At the HSE level, a substitutional N impurity at the S site (N_S) in Cs2WSBr5 [I4mm, No. 107] (1/4 substitution) (remark: doubtful: it includes the strain energy of another functional's geometry) shows a substitutional energy of 0.44 eV.

At the PET-OMat-S (machine-learned potential) level, a substitutional Co impurity at the Si site (Co_Si) in Fe3Si [Fm-3m, No. 225] (1/8 substitution) shows a substitutional energy of 1.65 eV.

According to MACE-MPA-0+D3(BJ) (machine-learned potential), a substitutional P impurity at the Se site (P_Se) (7-fold site) in Rb2SrSn2Se4 [C2/m, No. 12] (1/12 substitution) has a substitutional energy of 1.94 eV.

At the r²SCAN level, a substitutional Au impurity at the Pd site (Au_Pd) in Ti6PdIn [Pm-3, No. 200] (1/4 substitution) shows a substitutional energy of -0.28 eV.

At the PET-OMat-S (machine-learned potential) level, a substitutional Ta impurity at the Al site (Ta_Al) in D0c Pt3Al (1/8 substitution) shows a substitutional energy of -0.44 eV.

At the TM level, Sn substituting for Al in Pd3Al [I4/mcm] (1 in 8) (remark: doubtful: it includes the strain energy of another functional's geometry) shows a substitutional energy of 0.33 eV.

At the TM level, a substitutional Bi impurity at the Se site (Bi_Se) (site 4 of 5) in CdHg3ZnSe5 [Imm2, No. 44] (1/15 substitution) (remark: doubtful: it includes the strain energy of another functional's geometry) shows a substitutional energy of 2.01 eV.

At the r²SCAN+D3(BJ)-ATM level, a substitutional Li impurity at the Zn site (Li_Zn) (site 3 of 3) in La2CuZn4Ga3 [C222, No. 21] (1/12 substitution) shows a substitutional energy of 0.56 eV.

According to GGA-PBEsol, a substitutional Ti impurity at the Nb site (Ti_Nb) in Cs5Nb2S4Cl9 [Immm, No. 71] (1/4 substitution) has a substitutional energy of -0.31 eV.

At the PET-OMAD-S (machine-learned potential) level, a substitutional P impurity at the S site (P_S) (next to 1 Ti and 2 Zr) in a sheet of Zr3TiS8 (1/24 substitution) shows a substitutional energy of 2.40 eV.

At the GGA-PBEsol level, rubidium replacing potassium in NaCl-type KH (1 of 16 replaced) shows a substitutional energy of 0.10 eV.

At the r²SCAN+D3(BJ) level, a substitutional Sn impurity at the W site (Sn_W) in Ba2WO5 [Pnma, No. 62] (1/4 substitution) shows a substitutional energy of 7.24 eV.

At the r²SCAN+rVV10 level, a substitutional P impurity at the Ge site (P_Ge) (site 7 of 9) in Sn4Ge9Si3 [P1, No. 1] (1/18 substitution) (remark: doubtful) shows a substitutional energy of 0.25 eV.

At the r²SCAN+SOC level, a substitutional Al impurity at the Ge site (Al_Ge) (site 3 of 10) in Ge10Si5C [Pm, No. 6] (1/20 substitution) (remark: doubtful: it includes the strain energy of another functional's geometry) shows a substitutional energy of -0.12 eV.

According to GGA-PBEsol, Lu substituting for La in La2Pt3GaSi4 [C222] (1 in 6) has a substitutional energy of 0.83 eV.

According to r²SCAN, Li substituting for Pd in Pd2B [Pnnm] (1 in 16) has a substitutional energy of 0.44 eV.

According to PET-OMat-S (machine-learned potential), a substitutional Se impurity at the S site (Se_S) (site 1 of 2) in SrCa5S6 [C2/m, No. 12] (1/18 substitution) has a substitutional energy of 0.33 eV.

According to MACE-MPA-0 (machine-learned potential), a substitutional Mn impurity at the Al site (Mn_Al) in Co2AlSi2 [P-3m1, No. 164] (1/6 substitution) has a substitutional energy of 0.85 eV.

At the SevenNet-0 (machine-learned potential) level, a substitutional Pb impurity at the Al site (Pb_Al) (site 2 of 3) in CoAl5 [P-3m1, No. 164] (1/20 substitution) shows a substitutional energy of 1.74 eV.

At the MACE-MPA-0 (machine-learned potential) level, a substitutional Se impurity at the S site (Se_S) in tungstenite (WS2) [P6_3/mmc, No. 194] (1/16 substitution) (remark: doubtful: it includes the strain energy of another functional's geometry) shows a substitutional energy of 0.48 eV.

According to r²SCAN, a substitutional I impurity at the Se site (I_Se) in MgHgZn2Se4 [I-42m, No. 121] (1/16 substitution) has a substitutional energy of 1.37 eV.

According to GGA-PBEsol, a substitutional Mn impurity at the Ti site (Mn_Ti) (next to 4 Pd and 4 Ti) in Ti2PdZn [F-43m, No. 216] (1/16 substitution) has a substitutional energy of 0.64 eV.

According to PET-MAD-S 1.6 (machine-learned potential), a substitutional Pt impurity at the Cu site (Pt_Cu) in Nb3Mo3CuAl [R3, No. 146] (1/4 substitution) has a substitutional energy of -1.94 eV.

According to PET-OMat-S (machine-learned potential), a substitutional Ir impurity at the W site (Ir_W) in WAs2 [C2/m, No. 12] (1/12 substitution) has a substitutional energy of 0.64 eV.

According to SevenNet-l3i5 (machine-learned potential), a substitutional Si impurity at the Ge site (Si_Ge) (next to 4 Ni, 1 Pd and 4 Pt) in PdPtNi2Ge2 [P4mm, No. 99] (1/8 substitution) has a substitutional energy of -0.81 eV.

According to GGA-PBEsol, Se substituting for P in PdWP2 [P63/mmc] (1 in 16) has a substitutional energy of 0.64 eV.

At the vdW-DF3-opt2 level, a substitutional La impurity at the Y site (La_Y) in Mg3Y3CuZnAl [P-6, No. 174] (1/9 substitution) (remark: doubtful: it includes the strain energy of another functional's geometry) shows a substitutional energy of 0.29 eV.

At the r²SCAN-L level, a substitutional B impurity at the Al site (B_Al) (site 3 of 3) in In4GaAl3N8 [P3m1, No. 156] (1/9 substitution) shows a substitutional energy of 3.58 eV.

According to GGA-PBEsol, boron replacing zinc in ilmenite-type ZnSiO3 (1 of 8 replaced) has a substitutional energy of 1.95 eV.

At the r²SCAN level, a substitutional Pd impurity at the Au site (Pd_Au) (5-fold site) in La2Au3AgSi4 [P-4m2, No. 115] (1/12 substitution) shows a substitutional energy of -0.84 eV.

According to GGA-PBEsol, a substitutional As impurity at the S site (As_S) (next to 3 Cu and 1 Ge) in Cu2GeS3 [Imm2, No. 44] (1/15 substitution) has a substitutional energy of 1.32 eV.

According to r²SCAN, a substitutional Rh impurity at the Ni site (Rh_Ni) in Rb3NiO2 [P4_2/mnm, No. 136] (1/4 substitution) (remark: doubtful: two programs disagree under PBEsol) has a substitutional energy of 0.49 eV.